Compound  Space group  Method  Calculated direct band gap [eV]
Ba3NiSb2O9  P63mc  RPBE  0.21